Computed values

Formula  Case  Functional  Remark  Result
hydroxylated α-cristobalite SiO₂(101) with 4.9 single silanols per nm²  reaction O-H* + W(NtBu)2(NMe2)2 → O-W(NtBu)2(NMe2)* + HNMe2 (first ligand exchange), lateral cell area of 1.63 nm²  transition-state theory on ωB97M-V//r2SCAN+rVV10  r2SCAN+rVV10 missed its lab check on barriers  log k (base 10, s⁻¹) referenced to the adsorbed state, T = 100 °C 11.1; log k (base 10, s⁻¹) referenced to the adsorbed state, T = 200 °C 11.5; log k (base 10, s⁻¹) referenced to the adsorbed state, T = 300 °C 11.7; log k (base 10, s⁻¹) referenced to the adsorbed state, T = 400 °C 11.9
otherwise H-covered silicon(001)-2×1, strained by +1.5% in-plane  reaction Cl* + H* → HCl(g) (recombinative desorption) with one atom from each of two neighbouring top atoms that aren't dimerised (SiH-Cl and SiH-H), lateral cell area of 2.44 nm²  transition-state theory on rev-vdW-DF2//r2SCAN+rVV10  r2SCAN+rVV10 missed its lab check on barriers; a lower path may exist  lg(k/s⁻¹) at 400 °C -1.5; lg(k/s⁻¹) at 600 °C 1.8; lg(k/s⁻¹) at 800 °C 3.9; lg(k/s⁻¹) at 1000 °C 5.3
(100) surface of Si₀.₅Ge₀.₅ in the 2×1 reconstruction with one H at each end of every dimer  etch step (*Si)2Ge(OH)2 + H2O(g) + H2O(g) → (*Si)Ge(OH)3 + *SiH + H2O(g) (H2O breaking the Ge-Si back bond, with a second H2O as the proton's relay; once the site has reacted with 1 H2O), Ge site, starting coordination 2 O (1.79, 1.81 Å) + 2 Si (2.40, 2.41 Å), rupture of the 2.40 Å bond, lateral cell area 1.22 nm²  transition-state theory on rev-vdW-DF2//r2SCAN+rVV10  r2SCAN+rVV10 missed its lab check on barriers; one random arrangement of the alloy  decadic logarithm of the barrier-crossing rate constant in s⁻¹ from the adsorbed state at 25 °C -23.8; decadic logarithm of the barrier-crossing rate constant in s⁻¹ from the adsorbed state at 250 °C -8.7; decadic logarithm of the barrier-crossing rate constant in s⁻¹ from the adsorbed state at 600 °C -0.6
β-Si₃N₄(0001) surface with 6.0 NH₂/nm² and 6.0 NH/nm²  reaction N-MoCl4* + NH3 → N-MoCl3(NH2)* + HCl (co-reactant's ligand exchange; following N-H* + MoCl5 → N-MoCl4* + HCl; the grafted Mo is bonded to one N of the surface; one surface proton has also moved), lateral cell area of 1.50 nm²  transition-state theory on RPBE//r2SCAN+rVV10  r2SCAN+rVV10 missed its lab check on barriers; the products lie above the transition state  log k (base 10, s⁻¹) referenced to the adsorbed state, T = 300 °C 5.1; log k (base 10, s⁻¹) referenced to the adsorbed state, T = 400 °C 6.3
beta-ZrF₄ (100)  ligand transfer F* + AlCl(CH3)2 → Cl* + AlF(CH3)2, which hands Cl to a top Zr atom (originally bonded to 6 F; already with 1 Cl in place of as many F), A = 1.54 nm² per surface cell  transition-state theory on r2SCAN+rVV10  this method missed its lab check on barriers; a higher saddle may lie on the way; a lower path may exist; the products lie above the transition state  common logarithm of the elementary-step rate constant in s⁻¹ at 150 °C, referenced to the adsorbed state 5.0; common logarithm of the elementary-step rate constant in s⁻¹ at 250 °C, referenced to the adsorbed state 6.4; common logarithm of the elementary-step rate constant in s⁻¹ at 350 °C, referenced to the adsorbed state 7.3
Si(001)-(2×1), bare except at the reaction site  reaction H* + H* → H2(g) (recombinative desorption) at the two atoms of one dimer (Si-H and Sn-H), lateral cell area of 2.36 nm²  transition-state theory on r2SCAN+rVV10  this method missed its lab check on barriers; the surface rearranged as it relaxed  lg(k/s⁻¹) at 400 °C 1.9; lg(k/s⁻¹) at 600 °C 4.6; lg(k/s⁻¹) at 800 °C 6.2; lg(k/s⁻¹) at 1000 °C 7.4
adsorbate-free amorphous HfO₂  ligand transfer O* + NbF5 → O-NbF4* + F*, which hands F to a top Hf atom (originally bonded to 5 O), A = 1.19 nm² per surface cell  transition-state theory on rev-vdW-DF2//r2SCAN+rVV10  not checked against measurements; a higher saddle may lie on the way; a ligand has nearly transferred in the adsorbed state; one patch of a glass that a learned potential made  common logarithm of the elementary-step rate constant in s⁻¹ at 150 °C, referenced to the adsorbed state 9.3; common logarithm of the elementary-step rate constant in s⁻¹ at 250 °C, referenced to the adsorbed state 9.9; common logarithm of the elementary-step rate constant in s⁻¹ at 350 °C, referenced to the adsorbed state 10.4
Si(001)-2x1:H containing one C atom in the subsurface position right below the reaction site  reaction BH3(g) + H* → BH2* + H2(g) (exchange with a surface group; the two bonds swap partners) at a surface Si atom, lateral cell area of 2.36 nm²  transition-state theory on HSE06-D3(BJ)//r2SCAN+rVV10  not checked against measurements; a barrierless path may exist; a higher saddle may lie on the way; the saddle covers only a later part of the step; the saddle may be that of another motion  decadic logarithm of the kinetic constant in 1/s from the starting configuration of the reaction path at 400 °C 11.7
OH-covered a-InGaZnO₄ with 6.9 OH nm⁻²  reaction O-H* + SiH3(NiPr2) → O-SiH3* + HNiPr2 (first ligand exchange), lateral cell area of 1.16 nm²  transition-state theory on rev-vdW-DF2//r2SCAN+rVV10  r2SCAN+rVV10 missed its lab check on barriers; a higher saddle may lie on the way; one patch of a glass that a learned potential made  log k (base 10, s⁻¹) referenced to the adsorbed state, T = 100 °C 6.1; log k (base 10, s⁻¹) referenced to the adsorbed state, T = 200 °C 7.4; log k (base 10, s⁻¹) referenced to the adsorbed state, T = 300 °C 8.2; log k (base 10, s⁻¹) referenced to the adsorbed state, T = 400 °C 8.8
Al(111) clean surface  reaction Cl* + SiMe3* → SiMe3Cl (ligand's removal by a reducing agent's fragment; following SiMe3Cl → SiMe3* + Cl*; the grafted Si is bonded to one Al of the surface), lateral cell area of 1.10 nm²  transition-state theory on r2SCAN+rVV10  not checked against measurements  lg(k/s⁻¹) at 100 °C -5.0; lg(k/s⁻¹) at 200 °C -1.4; lg(k/s⁻¹) at 300 °C 1.0; lg(k/s⁻¹) at 400 °C 2.6
clean Sb-terminated Si(001)-(2×1)  reaction N (adatom) + Sb (top layer) → N (top layer) + Sb (adatom) (an adatom's exchange into the top layer), lateral cell area of 2.36 nm²  transition-state theory on r2SCAN+rVV10  not checked against measurements  log10 k_int (k_int in s⁻¹, from an intermediate) at 400 °C 8.2; log10 k_int (k_int in s⁻¹, from an intermediate) at 600 °C 9.3; log10 k_int (k_int in s⁻¹, from an intermediate) at 800 °C 9.9; log10 k_int (k_int in s⁻¹, from an intermediate) at 1000 °C 10.3
hydroxylated (0001) surface of α-Al₂O₃ with a bridging OH density of 15.3 nm⁻²  reaction O-AlMe(OiPr)* + H2O → O-Al(OH)(OiPr)* + CH4 (co-reactant's ligand exchange; following O-H* + AlMe2(OiPr) → O-AlMe(OiPr)* + CH4; the grafted Al is bonded to one O and one OH of the surface), lateral cell area of 1.37 nm²  transition-state theory on HSE06-D3(BJ)//r2SCAN+rVV10  r2SCAN+rVV10 missed its lab check on barriers  log k (base 10, s⁻¹) referenced to the adsorbed state, T = 300 °C 6.0; log k (base 10, s⁻¹) referenced to the adsorbed state, T = 400 °C 7.0
clean AlN(101̄0) surface  etch step *NH2 + *NH → *N + NH3(g) (NH3 forming from NH2 and a neighbouring NH; once the site has reacted with 3 HF), A = 0.93 nm² per surface cell  transition-state theory on r2SCAN+rVV10  not checked against measurements; the initial surface may have a lower form; the products lie above the transition state  log10[k(25 °C)/s⁻¹] for crossing the barrier -37.0; log10[k(250 °C)/s⁻¹] for crossing the barrier -15.3; log10[k(600 °C)/s⁻¹] for crossing the barrier -3.7